First-principles data

Formula	System	Method	Remark	Harmonic vibrational frequency [1/cm]
low-cristobalite SiO2(101) (single-silanol coverage: 4.9 nm⁻²)	band of the bend of OH bonded to Si (the 2nd highest in wavenumber of 3 such; one mode per cell) at the reacting site before the step Mg-O-H* + HfCl4 → Mg-O-HfCl3* + HCl (earlier: MgCp2 binds at O-H and loses Cp as CpH, then H2O replaces the grafted group's Cp with OH, releasing CpH), 1.6 nm² per periodic cell	rev-vdW-DF2	such values missed their lab check in r2SCAN+rVV10; other bonds also changed, which the equation doesn't show	991